According to G0W0 with spin-orbit coupling, CsMgBi in P63/mmc, No. 194 has a computed band gap of 0.5 eV.

According to HSE06 hybrid DFT, Tm2TiO5 in C2/c, No. 15 (remark: 4f levels left out) has a computed band gap of 6.0 eV.

According to HSE06 hybrid DFT, Mg4As2O in I4/mmm, No. 139 has a computed band gap of 1.8 eV.

At the r²SCAN+rVV10 level, NbSeS in Pnma, No. 62 shows a computed band gap of 0.0 eV.

According to HSE06 hybrid DFT, Cd2GeSiAs4 in I-4, No. 82 has a computed band gap of 1.0 eV.

At the r2SCAN meta-GGA level, tetragonal TlInTe2 shows a computed band gap of 0.9 eV. In experiments on it, the band gap is 0.86 eV (indirect).

According to DD-r²SCANH with spin-orbit coupling, CuAlGe2N4 in Pc, No. 7 has a computed band gap of 2.7 eV.

According to r²SCAN+rVV10, RbLi11TaSb3S16 in P-1, No. 2 has a computed band gap of 2.5 eV.